DFT results

With LDA, we obtain for Ti<sub>3</sub>Cu<sub>6</sub>Al (space group Amm2, no. 38) (remark: doubtful: it includes the strain energy of another functional's geometry) a formation energy of -0.15 eV/atom.

With PET-OMat-S (machine-learned potential), we obtain for CaIn<sub>2</sub>Ge<sub>2</sub> (space group P-3m1, no. 164) a formation energy of -0.26 eV/atom.

With r2SCAN+D3(BJ)-ATM, we obtain for α-Ge<sub>3</sub>N<sub>4</sub> a formation energy of -0.20 eV/atom. In the lab, Ge3N4 (phase not stated) shows a formation enthalpy of -63 kJ/mol.

With LDA, we obtain for Ni8Sn2Sb (space group Immm) (remark: doubtful: it includes the strain energy of another functional's geometry) a formation energy of -0.08 eV/atom.

With r2SCAN, we obtain for TiSi (space group Cmcm) a formation energy of -0.80 eV/atom. In the lab, TiSi (Pnma) shows a formation enthalpy of -164.6 kJ/mol (298 K).

Calculations on PtS (space group P4<sub>2</sub>/m, no. 84) with PBEsol yield a formation energy of -0.44 eV/atom. When PtS (cooperite, P42/mmc) is measured, the formation enthalpy is -82.4 kJ/mol (298.15 K).

With r2SCAN+SOC, we obtain for Y<sub>2</sub>HfP<sub>3</sub> (space group I4/mmm, no. 139) (remark: doubtful: it includes the strain energy of another functional's geometry) a formation energy of -1.68 eV/atom.

Calculations on Sc<sub>6</sub>Zr<sub>3</sub>SO<sub>2</sub> (space group C2/m, no. 12) with HSE06 yield a formation energy of -1.28 eV/atom.

With PET-MAD-S 1.6 (machine-learned potential), we obtain for Ca<sub>4</sub>Ru<sub>4</sub>B<sub>3</sub>C (space group I4mm, no. 107) a formation energy of -0.30 eV/atom.

With PET-OMat-S (machine-learned potential), we obtain for Co<sub>4</sub>V<sub>2</sub>Si<sub>3</sub>Ge (space group Amm2, no. 38) a formation energy of -0.26 eV/atom.

Calculations on Pt3Ag2 (space group I4/mmm) with optB88-vdW (remark: doubtful: it includes the strain energy of another functional's geometry) yield a formation energy of 0.02 eV/atom.

With PBEsol, we obtain for SrRuNiO<sub>6</sub> (space group P312, no. 149) a formation energy of -1.36 eV/atom.

With LDA, we obtain for Cs<sub>4</sub>Zn<sub>3</sub>CdAs<sub>4</sub> (space group I-42m, no. 121) (remark: doubtful: it includes the strain energy of another functional's geometry) a formation energy of -0.44 eV/atom.

Calculations on LiGaSi<sub>2</sub>O<sub>6</sub> clinopyroxene (space group C2/c, no. 15) with r2SCAN yield a formation energy of -2.71 eV/atom.

Calculations on Mn<sub>3</sub>Fe<sub>6</sub>SiGe<sub>2</sub> (space group Immm, no. 71) with PET-OMat-S (machine-learned potential) yield a formation energy of -0.21 eV/atom.

With HSE06, we obtain for YRh<sub>4</sub>Ge<sub>2</sub> (space group P4<sub>2</sub>/mnm, no. 136) (remark: doubtful: it includes the strain energy of another functional's geometry) a formation energy of -0.87 eV/atom.

With MACE-MPA-0+D3(BJ) (machine-learned potential), we obtain for a 2D slab of AsSeCl (space group P2<sub>1</sub>/m, no. 11) (number of layers: 1) a formation energy of -0.39 eV/atom.

Calculations on LaCuGa (space group P-62m, no. 189) with r2SCAN yield a formation energy of -0.45 eV/atom.

With AM05, we obtain for Pd<sub>4</sub>AgO<sub>8</sub> (space group C2/m, no. 12) (remark: doubtful: it includes the strain energy of another functional's geometry) a formation energy of -0.33 eV/atom.

With MACE-MPA-0 (machine-learned potential), we obtain for Ir<sub>2</sub>CoAl (space group P3m1, no. 156) a formation energy of -0.18 eV/atom.

With TPSS, we obtain for RhPt<sub>3</sub>Cu<sub>12</sub> (space group P4/mmm, no. 123) (remark: doubtful: it includes the strain energy of another functional's geometry) a formation energy of -0.09 eV/atom.

With PBEsol, we obtain for HfZr3In4N8 (space group I4mm) a formation energy of -0.80 eV/atom.

With PET-OMat-S (machine-learned potential), we obtain for ScTiPd<sub>2</sub> (space group P4/mmm, no. 123) a formation energy of -0.67 eV/atom.

Calculations on Ga<sub>13</sub>CN (space group R3m, no. 160) with r2SCAN yield a formation energy of 0.08 eV/atom.

Calculations on a 2D slab of RhClI<sub>2</sub> (space group C2/m, no. 12) (number of layers: 1) with r2SCAN+D3(BJ) yield a formation energy of -0.65 eV/atom.

Calculations on Ca4PdAu2Ag (space group R-3m) with PET-OMat-S (machine-learned potential) yield a formation energy of -0.66 eV/atom.

With vdW-DF2, we obtain for W<sub>2</sub>Pt<sub>3</sub>Pd (space group Pmm2, no. 25) (remark: doubtful: it includes the strain energy of another functional's geometry) a formation energy of -0.07 eV/atom.

With rMS-RPBEl, we obtain for SrCaRuH<sub>6</sub> (space group F-43m, no. 216) a formation energy of -0.53 eV/atom.

With LDA, we obtain for a sheet of NbF4 (space group I4/mmm) (1 layer) (remark: doubtful: it includes the strain energy of another functional's geometry) a formation energy of -3.04 eV/atom.

Calculations on Y<sub>3</sub>C (space group Immm, no. 71) with r2SCAN+SOC (remark: doubtful: it includes the strain energy of another functional's geometry) yield a formation energy of -0.29 eV/atom.

With WC, we obtain for ilmenite-type MgGeO3 (space group R-3) (remark: doubtful: it includes the strain energy of another functional's geometry) a formation energy of -2.16 eV/atom. As measured, MgGeO3 (phase not stated) has a formation enthalpy of -1208.3 kJ/mol (298 K).

With r2SCAN, we obtain for CaPbSn2Te3S (space group C2/m) a formation energy of -0.71 eV/atom.